- amorphous InGaZnO4 of low density (5.53 g/cm³), Zn atom (with a share of the trapped electrons; neighbours O at 1.96, 2.09 and 2.34 Å; nearest metal Zn at 2.49 Å; 2.47 Å from the defect) at interstitial H (charge -1; as a hydroxyl; nearest metals Ga at 2.4 Å, Zn at 2.5 Å, Zn at 2.5 Å, Zn at 2.9 Å and Ga at 3.1 Å): HSE06 on r2SCAN geometries (remark: such values missed their lab check; a learned potential made the glass; it may ionize in a larger cell; metals trap two of the electrons, and in HSE06 such forms are almost never as stable as charge +1; includes a lasting rearrangement of the glass; the sign means little, as η is near 1) QCC C_Q for Zn-67 -31.6 MHz, asymmetry parameter of the nuclear quadrupole interaction 0.98